Computed values

Within r2SCAN+SOC, mobile electrons in PZT 80/20 (Pb5Zr4TiO15) (space group Cm, #8) is found to have a S (600 K, doping 1e+18 cm⁻³) of -617 μV/K, a S (600 K, doping 1e+19 cm⁻³) of -420 μV/K, a S (600 K, doping 1e+20 cm⁻³) of -232 μV/K and a S (600 K, doping 1e+21 cm⁻³) of -82 μV/K. Within HSE06+SOC, holes in vacancy-ordered double perovskite Rb2PdBr6 (space group Fm-3m) is found to have a S (600 K, doping 1e+18 cm⁻³) of 744 μV/K, a S (600 K, doping 1e+19 cm⁻³) of 546 μV/K, a S (600 K, doping 1e+20 cm⁻³) of 350 μV/K and a S (600 K, doping 1e+21 cm⁻³) of 171 μV/K. Electrons in tetradymite-type Sb2Te2Se (space group R-3m) was studied in r2SCAN+SOC (remark: The undoped crystal's own electrons and holes change the coefficient by 10 μV/K or more up to 10¹⁸ per cm³ at 300 K, up to 10¹⁹ at 600 K and up to 10¹⁹ at 900 K, and the second set's often at heavier doping and lower temperature too. Those values, of which some even have their sign reversed, hang on the gap, and on giving electrons and holes the same relaxation time. r2SCAN usually makes a gap too narrow. HSE06 gives these bands a gap of 0.03 eV), where its S (600 K, doping 1e+18 cm⁻³) equals -59 μV/K. Holes in inverse perovskite OPbYb3 was studied in HSE06+SOC, where its S (600 K, doping 1e+18 cm⁻³) equals -19 μV/K, its S (600 K, doping 1e+19 cm⁻³) equals 52 μV/K, its S (600 K, doping 1e+20 cm⁻³) equals 126 μV/K and its S (600 K, doping 1e+21 cm⁻³) equals 22 μV/K.